Calculated properties

r2SCAN molecular dynamics predicts that the recoil ejection of F from the surface of Si0.5Ge0.5(100)-(2×1), with one H on each dimer atom, then modified (H replaced by F: 1.6 per nm²) (kick along the outward normal to the F atom, which has 1 F-Si bond to the surface and is outermost, 1.22 nm² cell at 0 K) (remark: not checked against measurements) has an estimated asymptotic outward kinetic energy of F for an initial recoil energy of 6.783 eV of 0.17 eV and an estimated asymptotic outward kinetic energy of F for an initial recoil energy of 8.493 eV of 2.15 eV.
r2SCAN molecular dynamics predicts that the recoil ejection of F from the surface of initially bare α-quartz SiO2(0001), closed by siloxane bridges, then modified (added HF: 0.7 per nm²) (kick along the outward normal to the F atom, which has 1 F-Si bond to the surface and is outermost, 1.44 nm² cell at 0 K) (remark: not checked against measurements) has an estimated asymptotic outward kinetic energy of F for an initial recoil energy of 8.162 eV of 0.03 eV and an estimated asymptotic outward kinetic energy of F for an initial recoil energy of 10.18 eV of 2.54 eV.